Computed values

clean TiN(100), surface Ti atom (bonded to 5 N, and to O of the adsorbate; 0.1 Å above the adsorbate-free surface's top heavy atom) beside intact adsorbed NO, coverage = 0.86/nm2
functional: r2SCAN ΔSCF on r2SCAN+rVV10 geometries
remark: its lab check passed, but had no case like this
XPS chemical shift of Ti 2p3/2 from the substrate component: 0.56 eV
initial-state contribution to the Ti 2p3/2 core-level shift relative to the substrate peak: 0.57 eV
core-hole screening contribution to the Ti 2p3/2 BE shift relative to the substrate signal: -0.01 eV

pristine (110) facet of rutile-type TiO2, surface Ti atom (bonded to 5 O, and to N of the adsorbate; 1.1 Å below the adsorbate-free surface's top heavy atom) beside the adsorbed product of the step Hf(NMe2)4 → Hf(NMe2)3* + NMe2*, coverage = 0.87/nm2
functional: HSE06 ΔSCF on r2SCAN+rVV10 geometries
remark: its lab check passed, but had no case like this; the product may have lower forms; less sure, as electrons probably drifted into a level that the hole pulls down; less sure for a transition metal in a compound
XPS chemical shift of Ti 2p3/2 from the substrate component: 0.06 eV

clean (001) face of TiSi2 in the C54 structure, surface Ti atom (bonded to 8 Si, and to N of the adsorbate; level with the adsorbate-free surface's top heavy atom) beside intact adsorbed NH3, coverage = 0.64/nm2
functional: RPBE ΔSCF on r2SCAN+rVV10 geometries
remark: its lab check passed, but had no case like this; the thin slab distorts; the surface is metastable, as it has a lower form
XPS chemical shift of Ti 2p3/2 from the substrate component: 0.60 eV